* antimony(III) telluride, Te primary knock-on atom (PKA), tetradymite structure, 6 bonded Sb neighbours, 140-atom simulation cell, 0 K, lattice from r2SCAN+rVV10, PKA velocity along [0.61 -1 0.39 -0.08], misaligned 37° from the nearest bond direction, straight-line closest approach 1.6 Å to the Te atom 4.0 Å downstream: r2SCAN molecular dynamics (remark: not checked against measurements; an atom ends near the limit at which its site counts as vacant) TDE for Frenkel pair production (PKA or any other atom) 19.7 eV
* disilicon dinitride oxide, Si primary knock-on atom (PKA), sinoite structure (c < b < a), 3 N and 1 O neighbours, 200-atom cell, 0 K, knock-on about 3° from [-100], 15° from a bonded-neighbour direction, line of flight 0.2 Å from the Si atom 3.1 Å ahead: r2SCAN molecular dynamics (remark: this method missed its lab check in oxides) threshold displacement energy for any permanent damage 26.0 eV, TDE for Frenkel pair production (PKA or any other atom) 26.0 eV
* hafnia, Hf primary knock-on atom (PKA), monoclinic baddeleyite, a < b < c, β = 99°, 7-fold coordinated by O, 192-atom cell at 0 K, recoil about 3° off one bond axis, directed away from that neighbour, 16° from the nearest bond direction, 68° from c, path passing 0.6 Å from the O atom 2.1 Å ahead: r2SCAN molecular dynamics (remark: this method missed its lab check in oxides) threshold displacement energy for any permanent damage 59.0 eV, TDE for Frenkel pair production (PKA or any other atom) 59.0 eV
* AlF3, recoiling Al atom, α-AlF3 structure, bonded to 6 F, 176-atom cell at 0 K, kicked about 3° off [10-10], 40° from pointing at a bonded neighbour, on a line that passes 1.1 Å from the F atom 1.4 Å ahead: r2SCAN molecular dynamics (remark: not checked against measurements; a lower window of damage may have been missed) threshold displacement energy for any permanent damage 77.5 eV